crystal & case & method & largest principal value of the lattice thermal conductivity tensor at 300 K (HSE06, phonon BTE) [W m-1 K-1] & average isotopically pure lattice thermal conductivity at 300 K (BTE, HSE06) [W m-1 K-1] & 4ph share of the total scattering rate of heat-carrying phonons at 300 K (HSE06 phonon BTE) [%] & κ-weighted median phonon MFP (HSE06, BTE, 300 K) [nm] & lattice thermal conductivity along the a axis at 300 K from the Boltzmann transport equation with HSE06 [W m-1 K-1] & HSE06 phonon thermal conductivity in the b direction at 300 K from Boltzmann transport theory [W m-1 K-1] \\
\hline
grossite (calcium dialuminate) & temperature: 300 & HSE & 12.23 & 9.77 & 6.9 & 41.6 & 8.90 & 8.10 \\